| Compound | Space group | Method | Calculated smallest direct gap [eV] |
|---|---|---|---|
| Cs2TlVS4 | I-42m | GGA-PBE | 1.96 |